First-principles data

Compound; Space group; Case; Theory; Result
cubic BTO; Pm-3m, no. 221; +3% biaxial strain in (110), no Poisson relaxation; DFT-PBE; "mean distance to the nearest neighbour 2.205 Å; shortest distance from O to its first shell of neighbours 2.039 Å; longest distance from O to its first shell of neighbours 2.069 Å"
W2MoS3Se3; Cm; +1.5% biaxial strain in the (001) plane, other dimensions held; PBE+D3(BJ); "mean distance to the nearest neighbour 2.457 Å; shortest distance from S to its first shell of neighbours 2.413 Å; longest distance from S to its first shell of neighbours 2.429 Å"
rutile tin dioxide; -; +3% biaxial strain in (001), no Poisson relaxation; DFT-PBEsol; "mean distance to the nearest neighbour 2.089 Å; shortest distance from O to its first shell of neighbours 2.089 Å; longest distance from O to its first shell of neighbours 2.139 Å"
HgCr2S4; Fd-3m; -3% uniaxial strain along [110], other dimensions held; DFT-PBEsol; "mean distance to the nearest neighbour 2.376 Å; shortest distance from S to its first shell of neighbours 2.355 Å; longest distance from S to its first shell of neighbours 2.468 Å"
Cu2InGaO4; P-3m1; +2.4% biaxial strain in the (0001) plane, other dimensions held; DFT-PBE; "mean distance to the nearest neighbour 1.945 Å; shortest distance from O to its first shell of neighbours 1.874 Å; longest distance from O to its first shell of neighbours 2.115 Å"
ZrGeO4; P-4m2; on the lattice of ZrHfO4; DFT (LDA); "mean distance to the nearest neighbour 1.986 Å; mean distance from the Ge site to its 8 nearest neighbours 2.180 Å"
GeSn5N8; Pm; +1.5% shear strain between [001] and [010]; DFT-PBE; "mean distance to the nearest neighbour 1.996 Å; shortest distance from Ge to its first shell of neighbours 1.861 Å; longest distance from Ge to its first shell of neighbours 1.970 Å"
SnSSe; -; atomically thin sheet, ΔL/L0 = +1.5% along the in-plane direction orthogonal to a shortest lattice vector, other dimensions clamped; DFT-PBE; "mean distance to the nearest neighbour 2.655 Å; height between the outermost atoms 3.052 Å; shortest distance from S to its first shell of neighbours 2.624 Å; longest distance from S to its first shell of neighbours 2.648 Å"
tetragonal MoNbRu₂; I4/mmm, no. 139; under +1.8% shear between [001] and [110]; DFT-PBE; "mean distance to the nearest neighbour 2.741 Å; shortest distance from Mo to its first shell of neighbours 2.741 Å; longest distance from Mo to its first shell of neighbours 2.860 Å"
monoclinic MgCd₅S₃Te₃; Pm, no. 6; +3.6% biaxial strain in (001), no Poisson relaxation; DFT-PBE; "mean distance to the nearest neighbour 2.672 Å; shortest distance from Mg to its first shell of neighbours 2.517 Å; longest distance from Mg to its first shell of neighbours 2.970 Å"
NbReS₃Se; -; atomically thin sheet; DFT-PBE; "mean distance to the nearest neighbour 2.430 Å; height between the outermost atoms 3.308 Å; lattice constant a 3.246 Å; lattice constant b 5.618 Å; mean distance from the Re site to its 6 nearest neighbours 2.445 Å"
tetragonal HfZrNi₆B; P4mm, no. 99; cell parameters taken from HfZrIr₆B; DFT-PBE; "mean distance to the nearest neighbour 2.386 Å; mean distance from the Ni site to its first shell of neighbours 2.689 Å"
211 MAX phase Zr₂AlC; -; -3% biaxial strain in (0001), no Poisson relaxation; DFT-r2SCAN; "mean distance to the nearest neighbour 2.445 Å; shortest distance from Zr to its first shell of neighbours 2.258 Å; longest distance from Zr to its first shell of neighbours 2.258 Å"
4H-tin diselenide; P6₃mc, no. 186; -4.5% biaxial strain in (0001), no Poisson relaxation; PBE+D3(BJ); "mean distance to the nearest neighbour 2.681 Å; shortest distance from Se to its first shell of neighbours 2.680 Å; longest distance from Se to its first shell of neighbours 2.683 Å"
hexagonal molybdenum monocarbide; P6₃/mmc, no. 194; cell parameters taken from MoN; DFT (LDA); "mean distance to the nearest neighbour 2.150 Å; mean distance from the C site to its 6 nearest neighbours 2.150 Å"
monoclinic HfTaSe₄; C2/m, no. 12; -3% biaxial strain in (001), no Poisson relaxation; PBE+D3(BJ); "mean distance to the nearest neighbour 2.597 Å; shortest distance from Hf to its first shell of neighbours 2.625 Å; longest distance from Hf to its first shell of neighbours 2.639 Å"